Q: What does HSE06 ΔSCF on r²SCAN geometries give for As on Si's site next to C on Si's site in α-quartz SiO2 (P3221) (charge +1, atom: As with 4 O at 1.62 to 1.72 Å, part of the defect) (remark: such values missed their lab check)?
A: The As 3d binding energy minus that of arsenic substituting for silicon in charge state +1 is -1.59 eV.

Task: estimate the r²SCAN ΔSCF result for the Sn-vacancy pair (Sn_Ga–V_Ga) in zinc-blende GaAs (charge -2, atom: As with 3 Ga at 2.41 to 2.43 Å, 2.2 Å from the defect) (remark: such values missed their lab check; one k-point can split like atoms by about 0.3 eV).
Answer: ΔBE(As 3d) vs. defect-free bulk -1.12 eV, initial-state component of the arsenic 3d XPS chemical shift, referenced to the defect-free host -1.11 eV and core-hole screening component of the arsenic 3d XPS chemical shift vs. the defect-free crystal -0.01 eV

Q: What does PBEsol ΔSCF on r²SCAN geometries give for B-site Sb (Sb_B) in cubic BAs (F-43m) (charge +2, atom: As with 3 B at 2.05 Å and 1 Sb at 2.46 Å, 2.5 Å from the defect) (remark: such values missed their lab check)?
A: The ΔBE(As 3d) vs. defect-free bulk is 1.22 eV.

Q: What does r²SCAN ΔSCF give for the As-P pair (As_N–P_N) in wurtzite GaN (charge +2, atom: As with 4 Ga at 2.31 to 2.52 Å and 1 P at 2.46 Å, part of the defect) (remark: such values missed their lab check; less sure, as charge may have moved towards the hole)?
A: The As 3d binding energy minus that of arsenic substituting for gallium in charge state +2 is -3.10 eV and the final-state relaxation contribution to the As 3d BE shift (reference: As on the Ga sublattice at charge +2) is -0.25 eV.